Calculated properties

DFT-r2SCAN run on Na2O4PRb [Pna2_1, No. 33] finished: ε_s = 6.1